First-principles data

Crystal; Case; Functional; Remark; Result
Pt(110) slab, initially bare, with Cl surface coverage of 2.3 atoms per square nanometre; reaction 1/2 Cl2(g) → Cl(surface), 0.87 nm² supercell; rev-vdW-DF2//r²SCAN+rVV10; "r2SCAN+rVV10 missed its lab check; its electronic state is in doubt; r2SCAN+rVV10's magnetism here may be an artefact"; "mean differential reaction energy over the range from zero to this coverage -2.01 eV; mean ΔE_rxn from 1.1 nm⁻² up to this coverage -2.03 eV"
amorphous indium gallium zinc oxide with an atomic ratio of In:Ga:Zn = 3:2:1; "In atom (neighbours O at 2.11, 2.12, 2.12 and 2.18 Å; nearest metal In at 3.17 Å; 3.79 Å from the defect) at an O vacancy holding one H (charge 0; as H on metal; the missing O was bonded to 1 In, 1 Ga and 1 Zn; nearest metals Zn at 1.9 Å, Ga at 1.9 Å, In at 2.2 Å, Ga at 3.3 Å and Ga at 3.8 Å)"; HSE06 on r²SCAN geometries; "not checked against measurements; a learned potential made the glass; this method's Ga and In couplings were 30 to 70% too small in two measured radicals; the isotropic part lacks core polarization; this form is never the stable one in HSE06"; "¹¹⁵In hyperfine tensor average (A_xx + A_yy + A_zz)/3 1895 MHz; ¹¹⁵In HFCC (smallest-magnitude principal component) 1838 MHz; principal value of A(¹¹⁵In) with the second-largest magnitude 1841 MHz; largest-magnitude principal value of the ¹¹⁵In hyperfine tensor 2005 MHz"